Calculated properties

[DFT-LDA] (001)-oriented orthorhombic TaV2Si6 surface [C222], 12.8 Å thick: theoretical bandgap energy = 0.00 eV
[PBEsol+DMFT] orthorhombic TiWMoCo5 [Amm2]: theoretical bandgap energy = 0.00 eV
[r²SCAN+rVV10] orthorhombic Mo2WPt6CuNi2 [Cmmm]: theoretical bandgap energy = 0.00 eV
[HLE17] orthorhombic Ba5S4Te [Immm]: theoretical bandgap energy = 2.72 eV
[HISS] HfPd4Zn5 [P4/mmm], (110) surface, 8.7 Å film: theoretical bandgap energy = 0.00 eV
[r²SCAN+D4+SOC] (010)-oriented monoclinic AgCuO2 surface [P21/c], 9.8 Å thick: theoretical bandgap energy = 0.00 eV
[HSE12s] (100)-oriented tetragonal TiSiC2 surface [P-4m2], 7.9 Å thick: theoretical bandgap energy = 1.07 eV
[DD-RSH-CAM] tetragonal CsKCuBrCl6 [I-4m2]: theoretical bandgap energy = 1.68 eV
[HSE06 hybrid DFT] (110)-oriented cubic TiTaNbIr surface [F-43m], 13.4 Å thick: theoretical bandgap energy = 0.00 eV
[TM] triclinic Cs2Hg3Ge2S8 [P-1]: theoretical bandgap energy = 2.08 eV
[r2SCAN meta-GGA] HgZnO2 [R-3m], (11-20) surface, 9.6 Å film: theoretical bandgap energy = 1.39 eV
[HSE06 hybrid DFT] (100)-oriented monoclinic BaPt2GeBi surface [P21/m], 19.1 Å thick: theoretical bandgap energy = 0.00 eV
[r2SCAN meta-GGA] (10-11)-oriented rhombohedral MgRh2Bi4 surface [R-3m], 3.9 Å thick: theoretical bandgap energy = 0.00 eV
[r2SCAN meta-GGA] RuRh4Pt4 [I4/mmm]: theoretical bandgap energy = 0.00 eV
[HISS+SOC] (010)-oriented monoclinic Pb3SnSe4 surface [C2/m], 4.3 Å thick: theoretical bandgap energy = 1.77 eV
[N12] (10-10)-oriented trigonal In6N3PAs2 surface [P31m], 17.3 Å thick: theoretical bandgap energy = 0.00 eV